Simulation summary

crystal  symmetry  case  theory  remark  result
HfO2  Pca21  Al on Hf's site, charge +1, spin 1, about C1 symmetry, nucleus: O with 3 Hf at 2.04 to 2.12 Å, 2.65 Å from the atom with the most spin  HSE  a lower, rearranged state exists; the electron may be partly the host's own  isotropic ¹⁷O hyperfine coupling a -1.82 MHz; axial ¹⁷O hyperfine coupling b (A∥ = a + 2b) -2.85 MHz; quadrupole coupling eQVzz/h of ¹⁷O 1.18 MHz; field-gradient asymmetry η 0.60; net spin on the atom (in its Voronoi cell) 0.029 electrons; net s spin on the atom (in its PAW sphere) 0.001 electrons
SiC  P63mc  4H polytype, in tension along [10-10], other stresses relaxed  GGA-PBEsol  the same calculation in r2SCAN missed its lab check  ideal tensile strength (first peak of the true stress) 52.9 GPa
Al(CH3)Cl(ads) → AlCl(ads) + CH3(ads) on Cu(111)  -  -  RPBE//rev-vdW-DF2  this method puts whole depositions too far uphill  reaction energy (each species adsorbed separately) 0.60 eV
gaseous GaH(OiPr)  -  name: hydrido(isopropoxo)gallium  ωB97M-V//ωB97X-D3(BJ)  -  Ga 4p share of the orbital emptied by vertical ionization 32 %; Ga 4s share of the orbital emptied by vertical ionization 28 %; H 1s share of the orbital emptied by vertical ionization 16 %; O 2p share of the orbital emptied by vertical ionization 14 %; share of the orbital emptied by vertical ionization that lies outside the free atoms' occupied shells 7 %; root-mean-square radius of the orbital emptied by vertical ionization 1.8 Å
wurtzite OZn  -  Cu_Zn–V_O pair, q = -1  r²SCAN  -  Bader charge of O (mean over 2 atoms 3.6 Å from the defect's centre) -1.27 e; Bader charge of O (mean over 2 atoms 3.7 Å from the defect's centre) -1.27 e
hexagonal Ru  P63/mmc  (0001) cleavage through a layer of interstitial H, hydrogen sheet concentration 3.95/nm², equivalent to 1 in every 4 primitive planar cells, neutral supercell, split at an interlayer distance of 2.13 Å  r²SCAN+rVV10 on r²SCAN geometries  -  change in the relaxed work of separation per H atom (its segregation energy from the crystal to the new surface, negative if it embrittles) -0.98 eV; relative change in the relaxed work of separation (from the pure crystal's) -9.4 %
pair of neutral Li and Os atoms in vacuum  -  lowest-energy electronic solution found, vs. two non-interacting atoms  scalar-relativistic CCSD(T)  not checked against measurements; lacks spin-orbit coupling, which matters here  interaction energy (1.3 Å apart) 7.017 eV; interaction energy (1.4 Å apart) 4.311 eV; interaction energy (1.5 Å apart) 2.489 eV; interaction energy (1.6 Å apart) 1.196 eV; interaction energy (1.8 Å apart) -0.445 eV; interaction energy (2 Å apart) -1.267 eV
aqueous-phase conversion of [Y(H2O)8]³⁺ to [Y(C2H3O2)(H2O)6]²⁺ by uptake of C2H3O2⁻ and loss of 2 H2O  -  ligand, in any protonation state: acetate  ωB97M-V/SMD//B3LYP-D4 with 12 explicit outer waters  this method missed its lab check; the method's mean absolute error on like measurements is 1.8 log units  log10 of the binding constant at 25 °C 4.4; standard Gibbs energy of reaction at 25 °C -25.4 kJ/mol
one Ta atom on free-standing pristine hexagonal bilayer SiO2  -  at the transition state for passing through  r²SCAN+rVV10  a lower path may be missing  deformation energy of the sheet 0.58 eV
gaseous BMeBr  -  name: bromo(methyl)boron  ωB97M-V//ωB97X-D3(BJ)  not checked against measurements  vertical ionization energy 7.82 eV; vertical electron affinity 0.35 eV; adiabatic electron affinity 0.87 eV; anion vertical detachment energy 1.55 eV
gas-phase DEA reaction Mo(O)HCl + e⁻ → MoOCl + H⁻  -  -  ωB97M-V//ωB97X-D3(BJ)  not checked against measurements  thermochemical threshold energy at 0 K 2.18 eV
pair of neutral Ca and Ga atoms in vacuum  -  lowest-energy electronic solution found, vs. two non-interacting atoms  scalar-relativistic r²SCAN  not checked against measurements  interaction energy (1.1 Å apart) 64.63 eV; interaction energy (1.2 Å apart) 43.13 eV; interaction energy (1.3 Å apart) 29.08 eV; interaction energy (1.4 Å apart) 19.88 eV; interaction energy (1.5 Å apart) 13.79 eV; interaction energy (1.6 Å apart) 9.690 eV
methylated amorphous SiO2 (a model of SiOCH), with 2.8 Si-CH3 and 1.4 OH per nm², carrying the product of O-H* + Ru(tmm)(CO)3 → O-Ru(CO)3(tmm·H)*  -  reaction Ru(CO)3(tmm·H)* + H2 → Ru(CO)2(tmm·H)(H2)* + CO, lateral cell area: 1.45 nm²  optB88-vdW//r²SCAN+rVV10  not checked against measurements; one patch of a glass that a learned potential made; the precursor's own reaction is doubtful; the slab may have a lower form  reaction energy (from the separated reactants to the adsorbed products) 0.98 eV; reaction energy (from the separated reactants to the separated products) 1.20 eV; desorption energy of the gaseous product 0.22 eV
3-layer stack of GaS in AbbA BccB AbbA stacking  -  registry given bottom first, anions in caps  LDA  not checked against measurements  spacing between the facing atomic planes of layers 1 and 2 (from the bottom) 3.016 Å; spacing between the facing atomic planes of layers 2 and 3 (from the bottom) 3.016 Å
S at the (3 -4 0)/(2 -11 10) Σ75 asymmetric GB (52.2°) of fcc Rh  -  lowest-energy configuration found, 3.69 solute atoms/nm²  RPBE  not checked against measurements  segregation energy from its most stable site in bulk Rh (negative if bound) (mean per solute atom) -2.06 eV
single La adatom on the Si-terminated surface of the ThSi2-type LaSi2(112) slab  -  without reconstruction, thermodynamically most stable termination  GGA-PBEsol  not checked against measurements; this ideal face wouldn't be stable in equilibrium  effective formation energy (against the bulk, stoichiometric crystal at 300 °C) 3.14 eV